Calculated properties

At the DD-r²SCAN level, the Fe_Ga–V_Ga center in alpha-gallium(III) nitride (total spin moment of 3 μB in the +1 charge state and 2 μB in the 0 charge state) (remark: the spin is unsure; may be a broken-symmetry spin state; such values missed their lab check) shows a vertical emission energy if radiative (electron capture at charge +1) of 2.24 eV, a vertical photoionization energy (electron release from charge 0) of 3.23 eV, a vertical emission energy if radiative (hole capture at charge 0) of 0.46 eV and a vertical photoionization energy (hole release from charge +1) of 1.45 eV.
According to r²SCAN ΔSCF on r²SCAN+rVV10 geometries, a surface O atom (bonded to 2 Hf, and to Si of the adsorbate; 0.2 Å above the adsorbate-free surface's top heavy atom) beside the adsorbed product of the step SiCl4 → SiCl3* + Cl* on clean monoclinic HfO2(-111) slab (coverage = 0.76/nm2) (remark: its lab check passed, but had no case like this; the product may have lower forms) has a core-level O 1s binding energy (from the vacuum level of the adsorbate-free surface, calibrated to one measured line) of 536.94 eV, a core-level O 1s binding-energy shift (relative to the substrate's own line) of 1.46 eV, an initial-state part of the O 1s shift (relative to the substrate's own line) of 0.75 eV and a final-state (screening) part of the O 1s shift (relative to the substrate's own line) of 0.71 eV.
According to r²SCAN+rVV10 on rescaled rev-vdW-DF2 geometries, C out-diffusion at the N-terminated ε-TaN(10-11) surface (carbon at 1.2 atoms per nm², moving from its lowest energy minimum at depths of 2.15 to 4.3 Å to its lowest at depths up to 2.15 Å) (remark: not checked against measurements; metastable, as a structure with a displaced host atom lies lower; the saddle leads to a state with a displaced host atom; not the effective barrier, as the route passes a lower minimum that would trap the atom) has an energy of the saddle point relative to the starting site (without zero-point energy) of 0.08 eV.
According to rev-vdW-DF2//r²SCAN+rVV10, the etch step H(g) → H (on its neighbour Si), with the surface's Ge-Si parted (the first reaction of H• near the Ge-Si back bond of (*Si)2(*SiH)GeH) on Si0.5Ge0.5(100)-(2×1) with one H per dimer atom (near the site: one Si atom starts bonded to Si at 2.35, Ge at 2.38, Ge at 2.40, Ge at 2.41 Å, 1.22 nm² cell) (remark: not checked against measurements; one random arrangement of the alloy) has a reaction energy (from the separated reactants to the product) of -1.34 eV.
At the r²SCAN on HSE06 geometries level, the point defect Pd_Zn in zincite (zinc(II) oxide) (charge -1, spin 1/2, about Cs symmetry, nucleus: O with 4 Zn at 1.98 to 1.99 Å, 3.09 Å from the atom with the most spin) shows a quadrupole coupling eQVzz/h of ¹⁷O of 0.55 MHz and a net spin on the atom (in its Voronoi cell) of 0.026 electrons.
According to PBEsol on HSE06 geometries, Al on Si's site next to Y on Zr's site in ZrSiO4 in I41/amd (charge -1, spin 1/2, about Cs symmetry, nucleus: Si with 4 O at 1.62 to 1.63 Å, 3.51 Å from the atom with the most spin, mean of 2 alike) has a net spin on the atom (in its Voronoi cell) of 0.000 electrons.
At the binary-encounter-Bethe (BEB) theory on Hartree-Fock orbitals with an ωB97M-V threshold level, gaseous GeOI2 (name: diiodooxogermanium) (remark: not checked against measurements) shows a total electron-impact ionization cross section at 10 eV of 0.0148 Å².
According to HSE06, a vanadium-on-aluminum substitution in wurtzite aluminum nitride in P63mc, no. 186 (charge 0, spin 1, about C3v symmetry, nucleus: V with 4 N at 1.96 to 2.01 Å, part of the defect and with the most spin) (remark: transition-metal guests' couplings missed their lab check; the orbital term is left out, and may be large) has a principal ⁵¹V hyperfine value (smallest in size) of -69.7 MHz, a principal ⁵¹V hyperfine value (middle in size) of -106 MHz, a principal ⁵¹V hyperfine value (largest in size) of -106 MHz and a core-polarization part of the isotropic ⁵¹V hyperfine coupling of -230 MHz.
According to PBEsol on r²SCAN geometries, a single interstitial Ta atom in a-Si3N4 (charge +3, Fermi level at the gap centre, ⟨lowest-energy site⟩ averaged over the simulation cells) (remark: not checked against measurements; a learned potential made the glass; the guest binds to a flaw of the glass in some cells) has a solution energy (against bulk Ta) of 2.76 eV and a solution energy (against a free Ta atom) of -6.17 eV.
According to r²SCAN+rVV10, RuCp2 adsorbed on bare Ni(100) (coverage 1.04 per nm², intact) (remark: partly dissociated, with a bond stretched by over 18%) has a net Bader charge on the adsorbate of -0.39 e, a work function change on adsorption of -1.51 eV and a magnitude of the adsorbate's Hirshfeld spin moment of 0.00 μB.
According to r²SCAN, the S_N–H_i center in cubic boron nitride (charge 0, atom: N with 4 B at 1.54 to 1.57 Å, 1.9 Å from the defect) has a Bader charge of N (ground state) of -2.19 e and a change in the Bader charge of N (from the perfect crystal) of 0.00 e.
At the r²SCAN level, IrSi in Pnma (MnP-type structure, axes b < a < c, in shear on (101) along [010], other stresses relaxed) shows a true shear stress (at 1.4% shear strain) of 1.60 GPa, a true shear stress (at 3.5% shear strain) of 3.93 GPa, a true shear stress (at 7% shear strain) of 7.38 GPa, a true shear stress (at 10.5% shear strain) of 9.71 GPa and a true shear stress (at 14% shear strain) of 10.8 GPa.
According to ωB97M-V//ωB97X-D3(BJ), the gas-phase dissociative electron attachment e⁻ + PtMe2(PMe3) → PtMe(PMe3) + CH3⁻ (remark: not checked against measurements) has a thermochemical threshold energy at 0 K of 2.26 eV.
According to r²SCAN+rVV10, AlGaS2Se in a single α-In2Se3-type layer with bottom-up stacking S, Al, Se, Ga, S (top-tetrahedral reversed form strained to the lattice of the bottom-tetrahedral polar form) (remark: not checked against measurements) has an energy relative to the polar form of -344.10 meV per 5-atom cell and an electrostatic potential step (vacuum above minus below) of 1.828 V.
According to r²SCAN+rVV10, an isolated Ta adatom on strained Pt(111) (in-plane εxx = εyy = −3%) (remark: the program warned about an electronic state) has a distance to the nearest Pt atom (at the easiest hop's saddle) of 2.34 Å, a height above the clean surface's outermost atom (at the easiest hop's saddle) of 1.77 Å, a Bader charge (at the easiest hop's saddle) of 1.43 e and a magnitude of its Hirshfeld spin moment (at the easiest hop's saddle) of 0.00 μB.
At the HISS level, an O vacancy near an interface of the Hf0.5Zr0.5O2/SiO2/Si(001) stack (4.6 Å into the amorphous Hf0.5Zr0.5O2 from interface 2, the first interface of SiO2 with Hf0.5Zr0.5O2, at a site bonded to 2 Hf + 1 Zr, Fermi level at the VBM of Si, against O2 molecules) (remark: one site in one model; a nearby site is lower; a lower state of another sort isn't counted; not checked against measurements) shows a formation energy (charge 0) of 6.39 eV.
According to ωB97M-V/SMD//B3LYP-D4, the aqueous cleavage of the Zr-O bond of Zr(OH)3-OZr(OH)3 (a cluster model of ZrO2) by oxalic acid (3 further explicit waters, etchant at 1 mol/L, a path on which the metal first binds the new group) (remark: this method missed its lab check; includes the metal's uptake of water; the metal may hold too few waters; forms with a further bridge, which can be much lower, were left out) has an electronic energy of the product complex relative to the separated reactants of -218.5 kJ/mol.
According to HSE06, an O vacancy near the interface of amorphous SiO2 on β-Ga2O3(-201) (1.7 Å into the β-Ga2O3 from interface 1, at a site bonded to 3 Ga) (remark: one site in one model; a metastable level; this method missed its lab check; includes rebonding) has a vertical level above valence band of β-Ga2O3 (charge +1 to 0) of 4.59 eV, a relaxation energy after the vertical transition (charge +1 to 0) of 1.74 eV, a vertical level above valence band of β-Ga2O3 (charge 0 to +1) of 1.22 eV, a relaxation energy after the vertical transition (charge 0 to +1) of 1.62 eV and a mass-weighted displacement ΔQ between the charge states (+1/0) of 12.7 amu^½ Å.
At the RPBE//rev-vdW-DF2 level, the reaction CH3CH2I* → C2H5* + I* on Ru(0001) precovered with 1.3 dmpd per nm² (1.59 nm² cell, dmpd: 2,4-dimethylpentadienyl) (remark: further bonds break past the saddle) shows an activation barrier from the adsorbed reactant of 0.24 eV and a reverse activation barrier from the separately adsorbed products of 1.47 eV.
According to r²SCAN with a full core hole, an O atom (neighbours Ga at 1.89 Å (which has 5 O), Ga at 2.07 Å (5 O), In at 2.09 Å (5 O), In at 2.22 Å (6 O); 3.97 Å from the defect) at an O vacancy (charge +2; the missing O was bonded to 2 In and 1 Ga; nearest metals Ga at 2.1 Å, In at 2.4 Å, In at 2.7 Å, Ga at 3.0 Å and Ga at 3.4 Å) in amorphous In-Ga mixed oxide with a molar In-to-Ga ratio of 1:2 (remark: such values missed their lab check; a learned potential made the glass) has a shift of the onset of the O K-edge absorption (relative to the same atom without the defect) of 0.57 eV and a shift of the centroid of the O K-edge absorption (relative to the same atom without the defect) of 0.47 eV.
According to PBE0-D3(BJ)/SMD//B3LYP-D4, the aqueous cleavage of the Si-N bond of Si(OH)2F-NHSiH3 (a cluster model of silicon nitride) by OH⁻ with N(CH3)4⁺ (3 further explicit waters, etchant at 1 mol/L, its parts already together, associative path) (remark: this method missed its lab check) has a Gibbs energy of the fourth transition state relative to the separated reactants (Si-N breaks, 25 °C) of 1.4 kJ/mol and a Gibbs energy of the product complex relative to the separated reactants (25 °C) of -54.4 kJ/mol.
At the BEEF-vdW + harmonic transition-state theory on rescaled rev-vdW-DF2 geometries and vibrations level, migration of the O atom deeper into NbSi2 at its Si-terminated (10-12) surface (9.8 at./nm² of adsorbed O (10 per simulation cell), surface-to-subsurface migration of the weakest-bound atom between its most stable sites, final depth up to 2.15 Å, others as surface spectators) (remark: not checked against measurements; the layer reconstructs the surface, and other reconstructions may be lower; metastable, as a structure with one of the layer's atoms under the surface lies lower; the saddle leads to a state with another adatom moved) shows a log10 of the rate constant in s⁻¹ (200 °C) of -9.7, a log10 of the rate constant in s⁻¹ (300 °C) of -5.7 and a log10 of the rate constant in s⁻¹ (400 °C) of -2.9.
According to r²SCAN, the Ti_Rh-O_i pair in metallic rhodium in Fm-3m, no. 225 (4.18 Å pair in a 108-site cell, 1 host atom common to both first shells, O–Rh coordination number 4) (remark: not checked against measurements; the interaction reaches far, so further shells and periodic images may matter) has a binding energy (positive if they attract) of 0.090 eV.
At the r²SCAN molecular dynamics level, the recoil ejection of Mo from the surface of (110)-oriented molybdenum with 7.2 × 10¹⁴ hydrogen atoms/cm² added to its bare surface (kick along the outward normal to Mo, 10 Mo-Mo and 2 Mo-H bonds to the surface, 1.11 Å below the highest atom, 0.84 nm² cell at 0 K, one trajectory at 8.211 eV recoil) shows a force pulling the Mo back (at 13.99 fs) of 2.81 eV/Å, a force pulling the Mo back (at 27.19 fs) of 2.27 eV/Å, a force pulling the Mo back (at 42.59 fs) of 2.52 eV/Å, a force pulling the Mo back (at 60.19 fs) of 2.53 eV/Å, a force pulling the Mo back (at 79.99 fs) of 2.23 eV/Å and a force pulling the Mo back (at 106.39 fs) of 1.51 eV/Å.
At the G0W0@ωB97X-D3(BJ)//ωB97X-D3(BJ) level, gaseous NiMe2(cod) (name: (1,5-cyclooctadiene)dimethylnickel) (remark: not checked against measurements) shows a binding energy of occupied level 1 (counted from the highest, with levels of like energy grouped) of 7.3 eV, a binding energy of occupied level 2 (counted from the highest, with levels of like energy grouped) of 7.4 eV, a binding energy of occupied level 3 (counted from the highest, with levels of like energy grouped) of 7.8 eV, a binding energy of occupied level 4 (counted from the highest, with levels of like energy grouped) of 8.0 eV, a binding energy of occupied level 5 (counted from the highest, with levels of like energy grouped) of 8.2 eV and a binding energy of occupied level 6 (counted from the highest, with levels of like energy grouped) of 8.5 eV.
According to r²SCAN+rVV10//rev-vdW-DF2, Ir(MeCp)(cod) adsorbed on Ir(100) (cod: 1,5-cyclooctadiene) (remark: the same calculation in rev-vdW-DF2 missed its lab check) has an adsorption energy (negative if bound) of -2.11 eV and a formation energy (against Ir(s), CH4(g) and H2(g)) of 14.48 eV.
At the LAK on r²SCAN geometries level, an H atom (of a hydroxyl; nearest O at 0.973 and 1.82 Å; its O has Zn at 2.04 Å (which has 5 O), Ga at 2.10 Å (5 O), Zn at 2.15 Å (5 O)) at interstitial H (charge -1; as a hydroxyl; nearest metals Zn at 2.5 Å, Ga at 2.5 Å, Zn at 2.6 Å, Ga at 2.7 Å and Zn at 2.8 Å) in amorphous multicomponent oxide with In, Ga and Zn cations in a mole ratio of 1:1:2 (remark: such values missed their lab check, which had only other elements; a learned potential made the glass; metals trap two of the electrons, and in HSE06 such forms are almost never as stable as charge +1; includes a lasting rearrangement of the glass) shows a quadrupole coupling C_Q of ²H of 0.261 MHz and a field-gradient asymmetry η of 0.03.
At the r²SCAN level, an O atom (bonded to 2 In and 1 Ga; 3.18 Å from the defect) at interstitial H (charge -1; as a hydroxyl; nearest metals Ga at 2.6 Å, Ga at 2.7 Å, In at 2.7 Å, In at 2.8 Å and In at 3.2 Å) in amorphous multicomponent oxide with In, Ga and Zn cations in a mole ratio of 3:1:1 (remark: such values missed their lab check; a learned potential made the glass; metals trap two of the electrons, and in HSE06 such forms are almost never as stable as charge +1) shows a quadrupole coupling C_Q of ¹⁷O of 5.40 MHz and a field-gradient asymmetry η of 0.26.
According to HSE06 on r²SCAN+rVV10 geometries, an antipolar o-ZrO2 (100) film (Pbca, freestanding, 6 cation layers thick) (hkl in the 10.1 × 5.3 × 5.1 Å cell setting, 2 NH3/27 Å² adsorbed on each face) (remark: not checked against measurements; the bare film is only metastable) has an energy change from the bare film (per NH3 taken up, negative if favorable) of -0.977 eV.
At the CCSD(T)//ωB97X-D3(BJ) level, the gas-phase dissociative ionization e⁻ + SeCl(NiPr2) → Se(NiPr2)⁺ + Cl + 2 e⁻ (remark: not checked against measurements) shows a thermochemical threshold energy at 0 K of 9.69 eV.
At the HSE06 level, the point defect C_S in tungstenite (tungsten disulphide) in P63/mmc, no. 194 (total spin moment of 0 μB in the 0 charge state and 1 μB in the -1 charge state) shows a transition level above valence band (0/-1) of 0.51 eV and a transition level below conduction band (0/-1) of 1.01 eV.
At the HSE06 on r²SCAN+rVV10 geometries level, layered hexagonal (held flat) GaN with Be on 8.33% of the cation sites and Zr on 8.33% of the cation sites (stress-free, one quasi-random Ga40Be4Zr4N48 cell) (remark: not checked against measurements) shows a highest filled level relative to the wurtzite phase's (aligned at the anions) of 0.52 eV and a lowest empty level relative to the wurtzite phase's (aligned at the anions) of -0.05 eV.